Q: What does r²SCAN give for Sn13Zr20 (space group P2/m, #10)?
A: The states at Fermi level with spin-orbit coupling is 0.53 per eV per atom.

Q: What does r2SCAN+rVV10 give for AuPdTe3 (space group P21/m, #11)?
A: The states at Fermi level with spin-orbit coupling is 0.36 per eV per atom.

Task: estimate the r²SCAN result for Ir8Sr3B6 (space group Fmmm, #69).
Answer: states at Fermi level with spin-orbit coupling 0.20 per eV per atom

Task: estimate the r²SCAN result for Zn3AuSc2 (space group Fmmm, #69).
Answer: states at Fermi level with spin-orbit coupling 0.46 per eV per atom

Q: What does r²SCAN give for Pt5Pd6Zr (space group Immm, #71)?
A: The states at Fermi level with spin-orbit coupling is 1.06 per eV per atom.

Task: estimate the r²SCAN result for Sn12Cu4Sr (space group Im-3, #204).
Answer: states at Fermi level with spin-orbit coupling 0.40 per eV per atom

Q: What does r²SCAN give for AgPt6Mo (space group P4/mmm, #123)?
A: The states at Fermi level with spin-orbit coupling is 0.75 per eV per atom.

Task: estimate the r²SCAN result for Ag2TeS3 (space group C2/c, #15).
Answer: states at Fermi level with spin-orbit coupling 0.03 per eV per atom

Q: What does r²SCAN give for SnAu3La (space group Cmcm, #63)?
A: The states at Fermi level with spin-orbit coupling is 0.43 per eV per atom.

Q: What does r²SCAN give for Ca2LaPt9 (space group R-3m)?
A: The states at Fermi level with spin-orbit coupling is 0.59 per eV per atom and the cohesive energy with spin-orbit coupling is 5.43 eV/atom.

Q: What does r²SCAN give for InAu6Cu2 (space group C2/m, #12)?
A: The states at Fermi level with spin-orbit coupling is 0.26 per eV per atom.

Q: What does r²SCAN give for La2Ni2Ir (space group Immm)?
A: The states at Fermi level with spin-orbit coupling is 0.90 per eV per atom and the cohesive energy with spin-orbit coupling is 5.11 eV/atom.